{"formula": "HfPtSe3Te", "sg": "P3m1", "xc": "rVV10", "volume [Å³ per atom]": 25.6}
{"formula": "barium diazenide", "sg": "C2/c", "xc": "r2SCAN", "phonon-limited resistivity at 300 K [μΩ cm]": 14.7}
{"formula": "Al2BGaP4", "sg": "P3m1", "xc": "r²SCAN-L", "volume [Å³ per atom]": 18.2}
{"formula": "CdPb3Se4", "sg": "C2/m", "xc": "PBEsol", "remark": "without LO-TO splitting", "highest zone-center phonon [cm⁻¹]": 150}
{"formula": "Bi2CsKO4", "sg": "C2", "xc": "r2SCAN", "static dielectric constant": 15.3}
{"formula": "L12 Pt3V", "case": "under uniaxial strain of +1% in the [111] direction", "xc": "r2SCAN", "remark": "without LO-TO splitting", "highest zone-center phonon [cm⁻¹]": 187}
{"formula": "As2In4NP", "sg": "P3m1", "case": "+3% biaxial (10-10) strain at constant perpendicular cell length", "xc": "LDA", "density of states within about 0.2 eV of the Fermi level [states/eV per atom]": 0.123}
{"formula": "Mg2Zr2Al", "sg": "I4/mmm", "xc": "MACE-MPA-0 (machine-learned potential)", "elastic constant C44 [GPa]": 59.46, "Poisson's ratio (Hill average)": 0.261, "longitudinal speed of sound in a polycrystal [km/s]": 5.336, "transverse speed of sound in a polycrystal [km/s]": 3.035, "elastic Debye temperature [K]": 364.7}
{"formula": "CaLiP", "sg": "P6_3/mmc", "xc": "r2SCAN", "hole mass (harmonic mean over directions) [m_e]": 0.300}
{"formula": "Ti2NiAg", "sg": "P4/mmm", "xc": "HSE06", "remark": "doubtful: it includes the strain energy of another functional's geometry", "formation energy [eV per atom]": 0.00}
{"formula": "Al2As3In2P", "sg": "R3m", "case": "[1-100], [11-20] shear strain component = +3.38%", "xc": "PBEsol", "lowest optical phonon at the zone centre (negative if imaginary) [cm⁻¹]": 41.09}
{"formula": "AcRb2S4Y", "sg": "P2/m", "xc": "r2SCAN", "remark": "doubtful", "electron effective mass [electron masses]": 0.59}
{"formula": "TaNb2Ru2N5", "sg": "P3m1", "xc": "BEEF-vdW", "formation energy [eV per atom]": -0.22}
{"formula": "Ni2AuIn", "sg": "P4/mmm", "xc": "HSE06", "remark": "doubtful", "density of states within about 0.2 eV of the Fermi level [states/eV per atom]": 0.191, "mean Fermi velocity [10⁵ m/s]": 6.257}
{"formula": "Cl3Mg3P", "sg": "Pm-3m", "xc": "PBEsol+D3(BJ)+SOC", "electron effective mass [electron masses]": 0.35}
{"formula": "BiLaO3", "sg": "R-3", "case": "at 2 gigapascals", "xc": "r2SCAN", "remark": "without LO-TO splitting", "highest zone-center phonon [cm⁻¹]": 566}
{"formula": "RhIr2", "sg": "I4/mmm", "case": "on the lattice of RhCu2", "xc": "PBEsol", "density of states within about 0.2 eV of the Fermi level [states/eV per atom]": 0.830, "mean Fermi velocity [10⁵ m/s]": 7.181, "Drude plasma energy (mean over directions) [eV]": 10.79, "Drude plasma energy (in the basal plane) [eV]": 11.17, "Drude plasma energy (along c) [eV]": 9.987, "resistivity times mean free path, ρλ (mean over directions) [10⁻¹⁶ Ω m²]": 3.661}
{"formula": "Sr3BiBr3", "sg": "Pm-3m", "xc": "GLLB-SC", "electron effective mass [electron masses]": 0.45}
{"formula": "Cd3HgS4", "sg": "P-43m", "xc": "PBEsol", "remark": "doubtful", "mean lattice thermal conductivity at 300 K [W/(m K)]": 3.762, "mean lattice thermal conductivity at 300 K with a single isotope of each element [W/(m K)]": 3.837}
{"formula": "Ba2LaTaO6", "sg": "R-3", "case": "-2.4% biaxial strain in the (10-10) plane", "xc": "HSE06", "lowest optical phonon at the zone centre (negative if imaginary) [cm⁻¹]": 73.09}
{"formula": "PdRhTa2", "sg": "P4/mmm", "xc": "PET-OMat-S (machine-learned potential)", "bulk modulus [GPa]": 209}
{"formula": "Mg3NiSc4", "sg": "Im-3m", "xc": "r2SCAN", "remark": "doubtful: the cell and its end members may not have kept one structure", "energy of mixing from MgSc and NiSc in the Pm-3m structure [meV/atom]": 105.8}
{"formula": "Ca4ClIN2", "sg": "P-6m2", "case": "under uniaxial strain of -1% in the [11-20] direction", "xc": "r2SCAN", "volume [Å³ per atom]": 20.7}
{"formula": "Co2GeZn2", "sg": "P-3m1", "xc": "optPBE-vdW", "remark": "without LO-TO splitting", "highest zone-center phonon [cm⁻¹]": 269}